Simulation summary

## (101) face of alpha-cristobalite SiO2 carrying 4.9 hydroxyls per square nanometre as single silanols, C atom (bonded to 3 C and Y; one of 3 alike) of intact adsorbed Y(MeCp)3, surface coverage 0.61 nm⁻²
r²SCAN on r²SCAN+rVV10 geometries results
ground-state QTAIM charge of C: -0.26 e
QTAIM charge of C in the presence of the core hole, including the hole's charge: -1.28 e
extra electrons in the adsorbate's Bader volumes with the core hole relative to the ground state (overestimate of charge transfer): 0.07